Simulation summary

compound, system, method, remark, result
the gas-phase reaction Ga(OEt) → Ga(OH) + C2H4, -, PBE0-D3(BJ), not checked against measurements, "reaction enthalpy change, ΔH_rxn (298 K) 66.2 kJ mol⁻¹; entropy of reaction at 298 K and 1 bar 143 J/(mol K)"
amorphous InGaZnO_x (In/Ga/Zn molar ratio 5/1/3), "O atom (bonded to 2 In and 2 Zn at 1.91 to 2.50 Å), defect-free, melt-quenched sample 4", HSE06 on r2SCAN geometries, such values missed their lab check; a learned potential made the glass, nuclear quadrupole coupling constant C_Q of ¹⁷O -2.67 MHz
"WCl6/Si(100)-p(2×2), clean surface with buckled dimers", "coverage 0.85 per nm², reacted: split into WCl3 (on Si) and 3 × Cl (on Si), 3 W-Cl bonds opened", HSE06-D3//r2SCAN+rVV10, the same calculation in r2SCAN+rVV10 missed its lab check; other products may be lower, reactive adsorption energy E_ads vs. gas-phase adsorbate (more negative = stronger binding) -6.38 eV
aqueous-phase Si–C bond cleavage by H2O in a Si(CH3)2(OH)-CH3 cluster model of low-k organosilicate glass, "3 further explicit waters, in pure water, dissociative path", DLPNO-CCSD(T)/CBS//B3LYP-D4 plus ωB97M-V/SMD solvation, this method missed its lab check, "complexation free energy at 25 °C (reactant complex minus separated reactants) 18.2 kJ mol⁻¹; Gibbs energy of the first transition state relative to the separated reactants (Si-C breaks and 3 H transfers, 25 °C) 217.9 kJ/mol; ΔG of INT relative to isolated reactants at 25 °C (bond broken, vacated site empty) 118.0 kJ mol⁻¹; ΔG of the product complex vs. separated reactants (25 °C) -82.6 kJ mol⁻¹"